DFT results

According to r²SCAN, a (100) film of CsAgBr2 (about 10 Å thick, with Cu for the outermost Ag) has a conduction band minimum below the vacuum level of 2.49 eV. According to r2SCAN+rVV10, the (11-20) BaCo<sub>2</sub>F<sub>6</sub> surface in #162 (film thickness 10.6 Å) has a conduction band minimum below the vacuum level of 3.46 eV. At the HISS level, the (001) surface of LaYS3 in P21/m (15.6 Å film) shows a conduction band minimum below the vacuum level of 4.34 eV. At the GGA-PBEsol level, the (100) CsTaSBr<sub>4</sub> surface in #5 (film thickness 11.3 Å) shows a conduction band minimum below the vacuum level of 4.58 eV. According to HSE06+D3(BJ), a sheet of IrSnS4 in P2/m (2 layers) has a conduction band minimum below the vacuum level of 5.14 eV. At the HSEsol level, neutral antisite selenium on the platinum sublattice in a sheet of HfSnPtSe<sub>6</sub> (36 atoms/cell) shows a conduction band minimum below the vacuum level of 4.92 eV. According to LDA, a neutral silicon monovacancy (site 2 of 3) in a sheet of silicon arsenide (36 atoms/cell) has a conduction band minimum below the vacuum level of 4.66 eV. At the HSE level, the (001) scheelite scandium vanadate surface (film thickness 7.9 Å) shows a conduction band minimum below the vacuum level of 4.86 eV. At the r²SCAN level, the (100) Cs<sub>3</sub>Ag<sub>2</sub>Cl<sub>3</sub>Br<sub>2</sub> surface in #139 (film thickness 7.7 Å) shows a conduction band minimum below the vacuum level of 2.46 eV. At the HISS level, the (001) protactinium tetrachloride surface in #141 (film thickness 9.4 Å) shows a conduction band minimum below the vacuum level of 3.58 eV. According to r²SCAN, the (100) surface of Hg2Zn3Se5 in Imm2 (6.2 Å film) has a conduction band minimum below the vacuum level of 4.13 eV. According to GGA-PBEsol, an yttrium substitutional on scandium in a sheet of ScInS<sub>3</sub> (substituted fraction x = 1/4) (remark: doubtful) has a conduction band minimum below the vacuum level of 4.58 eV. At the HSEsol level, the (010) KTlO surface in #12 (film thickness 3.6 Å) shows a conduction band minimum below the vacuum level of 2.14 eV. At the rev-vdW-DF2 level, the (100) Na<sub>2</sub>PtSe<sub>2</sub> surface in #36 (film thickness 7.4 Å) shows a conduction band minimum below the vacuum level of 3.49 eV. According to PBEsol+D3, the (10-11) surface of MgBe2N2 in P-3m1 (9.1 Å film) has a conduction band minimum below the vacuum level of 1.07 eV. At the mTASK level, a free-standing 2D crystal of SbSeCl in #12 (4L) shows a conduction band minimum below the vacuum level of 4.19 eV.